According to v2-sregTM, CaPb2O5 [C2/c] (remark: doubtful) has a directionally averaged hole effective mass (harmonic mean) of 1.518 mₑ. According to DFT (PBEsol), cubic perovskite strontium metasilicate has a directionally averaged hole effective mass (harmonic mean) of 0.860 mₑ. At the rVV10 level, C4H9NO4Se [Pc] (at 1 GPa) shows a directionally averaged hole effective mass (harmonic mean) of 1.926 mₑ. At the rev-vdW-DF2 level, monoclinic C2 Hg1 N2 Te2 [C2/m, #12] (remark: doubtful) shows a directionally averaged hole effective mass (harmonic mean) of 0.780 mₑ. According to DFT (PBEsol), triclinic Al1 As2 B1 Ga1 P1 [P1, #1] (P1 order with 56% unlike pairs) (remark: doubtful: it relaxed to a cell whose proportions differ from the given one's by over 8%) has a directionally averaged hole effective mass (harmonic mean) of 0.225 mₑ and an energy difference ΔE with respect to the C2 ordered configuration of -0.231 meV atom⁻¹. At the DFT (PBEsol) level, triclinic Ag3 Cu1 S8 Si2 Zn2 [P1, #1] (-2% uniaxial strain along [010]) shows a directionally averaged hole effective mass (harmonic mean) of 0.661 mₑ, an elastic strain energy of 1.706 meV atom⁻¹ and a σ (uniaxial, tension positive) of -1.346 GPa. At the DFT (LDA) level, Sr2Ca2Sb2Se [I4/mmm] (on the lattice of Ba2Ca2Sb2Se) shows a directionally averaged hole effective mass (harmonic mean) of 0.210 mₑ. At the WC level, BaLiBi [P63/mmc] shows a directionally averaged hole effective mass (harmonic mean) of 0.114 mₑ, a shear modulus (VRH average) of 23.71 GPa, an aggregate Young's modulus Y (VRH) of 56.49 GPa, an elastic stiffness constant C11 of 68.17 GPa and an elastic stiffness constant C12 of 11.87 GPa. According to DFT (r2SCAN), monoclinic Cd2 Hg1 Pb2 Se5 [Cm, #8] has a directionally averaged hole effective mass (harmonic mean) of 0.412 mₑ. According to mTASK, Mg2PbCl6 [P-31m] (remark: doubtful) has a directionally averaged hole effective mass (harmonic mean) of 1.009 mₑ. According to HLE16, trigonal B2 C8 Hg1 N8 [P-3m1, #164] (at 1 GPa) (remark: doubtful) has a directionally averaged hole effective mass (harmonic mean) of 3.317 mₑ. According to DFT (LDA), cubic carbon dioxide [Pa-3, #205] (remark: doubtful) has a directionally averaged hole effective mass (harmonic mean) of 5.259 mₑ. At the rVV10 level, monoclinic C20H18 [C2, #5] shows a directionally averaged hole effective mass (harmonic mean) of 3.403 mₑ. At the rSCAN level, cubic C6 Co1 Cs2 N6 Na1 [Fm-3m, #225] (remark: doubtful) shows a directionally averaged hole effective mass (harmonic mean) of 4.562 mₑ. At the vdW-DF-cx level, rhombohedral N1 Na3 O3 Se1 [R3c, #161] (on the lattice of Ag3NO3Se) (remark: doubtful) shows a directionally averaged hole effective mass (harmonic mean) of 5.927 mₑ. According to DFT (r2SCAN), monoclinic Cd2 Mg1 Te3 [C2, #5] (+3% shear strain between [100] and [010]) has a directionally averaged hole effective mass (harmonic mean) of 0.426 mₑ, an elastic strain energy of 1.485 meV atom⁻¹ and a tangential stress of 0.511 GPa. At the r²SCAN+D3(BJ)-ATM level, monoclinic Ca2 O8 Sn1 Ti2 [C2/m, #12] (+3% uniaxial strain along [001]) (remark: doubtful) shows a directionally averaged hole effective mass (harmonic mean) of 2.650 mₑ. At the MS2 level, BaAl2O4 [P6322] (-1.2% uniaxial strain along [0001]) (remark: doubtful) shows a directionally averaged hole effective mass (harmonic mean) of 2.901 mₑ. According to HSE06+D3(BJ), triclinic C14N2H6SeO [P1, #1] (remark: doubtful) has a directionally averaged hole effective mass (harmonic mean) of 0.661 mₑ. At the MVS level, orthorhombic Ba1 I2 Mg1 S2 Sr1 [Cmcm, #63] shows a directionally averaged hole effective mass (harmonic mean) of 0.815 mₑ. At the DFT (PBEsol) level, CaMgGe2P4 [I-4] (remark: doubtful: it relaxed to a cell whose proportions differ from the given one's by over 8%) shows a directionally averaged hole effective mass (harmonic mean) of 0.327 mₑ. At the non-SCC DFTB+LJ (tight binding) level, BNH2 [P43212] (at 1 GPa) (remark: doubtful) shows a directionally averaged hole effective mass (harmonic mean) of 8.432 mₑ. According to HSE06+D3(BJ), triclinic C8H6F4 [P-1, #2] (remark: doubtful) has a directionally averaged hole effective mass (harmonic mean) of 5.080 mₑ. According to MS1, orthorhombic zirconia [Pca21, #29] has a directionally averaged hole effective mass (harmonic mean) of 1.917 mₑ.